Computed values

Q: What does B3LYP-D4/C-PCM give for the third intermediate of the wet etch of Si₃N₄ by aqueous H2F3⁻, for cleavage of the Si-N bond of the cluster Si(NH2)F2-NHSiH3 (3 further explicit waters, etchant at 1 mol/L, associative path; at this point: adduct)?
A: The Si-N distance (bond to the leaving group) is 1.766 Å, the Si-O distance (new bond) is 1.925 Å and the angle between the new bond and the bond to the leaving group is 91 degrees.